| crystal | symmetry | theory | Cu 3d projected DOS at the Fermi level (states/eV per Cu atom) | Zn 3d projected DOS at the Fermi level (states/eV per Zn atom) |
|---|---|---|---|---|
| tetragonal ZnCu5Mg4 | P4/mmm | r2SCAN | 0.056 | 0.006 |